Simulation summary

FrAg2CuSe2 in C2/m / r2SCAN+rVV10 / nearest neighbours (Cu–Se): 2.26 Å / nearest neighbours (Ag–Se): 2.51 Å / nearest neighbours (Fr–Se): 3.67 Å
Y2Fe5C4 in Fmmm / DFT (r2SCAN) / site moments (Y): -0.14 μB
SrIrN in P42/mmc / DFT (r2SCAN) / states at the Fermi level: 0.26 per eV per atom
CaNbGe3 in P63/mmc / DFT (r2SCAN) / volume: 20.4 Å³ per atom
Li4AmAs2 in R-3m / DFT (r2SCAN) / reflectance (450 nm): 33 % / reflectance (550 nm): 28 % / reflectance (633 nm): 23 % / reflectance (650 nm): 23 %
W2Ir3Ga in P4/mmm / DFT (r2SCAN) / volume: 14.5 Å³ per atom
ScCo2IrB in P4/mmm / DFT (r2SCAN) / quadrupole coupling size (Co): 54.8 MHz / highest NQR line (Co): 11.7 MHz / field gradient Vzz (B): -0.34 ×10²¹ V/m² / field gradient's asymmetry (B): 0.00 / quadrupole coupling size (B): 0.333 MHz / highest NQR line (B): 0.166 MHz
CsMgAsS3 in P21/m / hybrid DFT (HSE06) / calculated least direct gap: 2.46 eV / calculated band gap with spin-orbit coupling: 1.98 eV